Simulation summary

We ran TASK on B≡Ge3 in place of •Ge≡Ge3 near the (001) Ge/GeO2 interface (located in Ge, interface 1 at a distance of 0.8 Å) (remark: one site in one model; shallow levels aren't counted) and found that its preferred charge state for a Fermi level at the Ge valence-band edge is 0.00 e and its thermodynamically stable charge state for EF at the Ge CBM is -1 e.